Task: estimate the LDA result for NaBaSF (space group P4/nmm).
Answer: lowest optical phonon at the zone centre (negative if imaginary) 81.11 cm⁻¹, mean electronic relative permittivity 3.886, long-wavelength refractive index (mean over directions) 1.971 and birefringence (extraordinary less ordinary index) -0.079

Task: estimate the MACE-MPA-0 (machine-learned potential) result for CoSn2 (space group Fm-3m, No. 225).
Answer: lowest optical phonon at the zone centre (negative if imaginary) 147.8 cm⁻¹